Simulation summary

- monoclinic B11PSi2 (Cm), element: Si: r2SCAN-L volume dependence of the mean ²⁹Si shielding -0.33 ppm per %, max. shielding span Ω(²⁹Si) 147 ppm